{"compound": "Hf2WPt", "space_group": "No. 123", "method": "rSCAN", "heat of formation [eV atom⁻¹]": -0.6}